{"formula": "Hf3Si5C4Ge4", "sg": "Pm", "xc": "GGA-PBEsol", "heat of formation [eV/atom]": -0.03}
{"formula": "Ge2SbGaTe5", "sg": "P3m1", "xc": "LDA", "remark": "doubtful: it includes the strain energy of another functional's geometry", "heat of formation [eV/atom]": -0.10}
{"formula": "MoSi2-type Hf2Cu", "sg": "I4/mmm", "xc": "SevenNet-l3i5 (machine-learned potential)", "heat of formation [eV/atom]": -0.17}
{"formula": "SnHgCu2O4", "sg": "I-42m", "xc": "GGA-PBE", "heat of formation [eV/atom]": -0.63}
{"formula": "MgCdSnGeO6", "sg": "R3", "xc": "GGA-PBEsol", "heat of formation [eV/atom]": -1.87}
{"formula": "VNbS5", "sg": "Pmn2_1", "xc": "GGA-PBEsol", "remark": "doubtful: it includes the strain energy of another functional's geometry", "heat of formation [eV/atom]": -0.55}
{"formula": "K4SbTaO6", "sg": "P3", "xc": "LDA", "remark": "doubtful: it includes the strain energy of another functional's geometry", "heat of formation [eV/atom]": -2.12}
{"formula": "SrHfSb2S2", "sg": "P4mm", "xc": "r²SCAN", "heat of formation [eV/atom]": -1.15}
{"formula": "L12 PdFe3", "sg": "Pm-3m", "case": "ferromagnetically ordered", "xc": "GGA-PBE", "heat of formation [eV/atom]": 0.07}
{"formula": "ZnHg4SeTe4", "sg": "I-4", "xc": "GGA-PBEsol", "heat of formation [eV/atom]": -0.19}
{"formula": "FeCrGe", "sg": "P-62m", "xc": "r²SCAN", "remark": "doubtful: it includes the strain energy of another functional's geometry", "heat of formation [eV/atom]": 0.16}
{"formula": "In4TeSeS2", "sg": "P3m1", "xc": "PBE+D3(BJ)", "heat of formation [eV/atom]": -0.45}